Simulation summary

PET-OMAD-S (machine-learned potential) predicts that PbSi$_{4}$ (lead silicide) (Imm2, #44) has a ΔH$_{f}$ of 0.23 eV/atom.

r²SCAN+rVV10 gives RaZn$_{2}$P$_{2}$ (radium zinc phosphide) (P$\bar{3}$m1, #164) (remark: doubtful: it includes the strain energy of another functional's geometry) a ΔH$_{f}$ of -0.70 eV/atom.

r²SCAN+rVV10 gives Pb$_{2}$Zn$_{2}$SeTe$_{3}$ (P3m1, #156) a ΔH$_{f}$ of -0.30 eV/atom.

SevenNet-0 (machine-learned potential) predicts that intermetallic LaCu$_{2}$Ga (P6$_{3}$/mmc, #194) (remark: doubtful: it relaxed to a cell whose proportions differ from the given one's by over 8%) has a ΔH$_{f}$ of -0.37 eV/atom.

DFT-PBEsol predicts that intermetallic TaW$_{4}$Cr$_{4}$ (I4/mmm, #139) has a ΔH$_{f}$ of 0.04 eV/atom.

BEEF-vdW predicts that Ba$_{4}$SiGe$_{3}$ (Cm, #8) (remark: doubtful: it includes the strain energy of another functional's geometry) has a ΔH$_{f}$ of -0.57 eV/atom.

PET-MAD-S 1.6+D3(BJ) (machine-learned potential) predicts that CdHg$_{2}$Zn$_{2}$Se$_{5}$ (cadmium mercury zinc selenide) (R3m, #160) (R3m ordering, 12% unlike pairs) has a ΔH$_{f}$ of -0.56 eV/atom.

DFT (r2SCAN) gives intermetallic MoPt$_{4}$Ni$_{3}$ (I4/mmm, #139) a ΔH$_{f}$ of -0.16 eV/atom.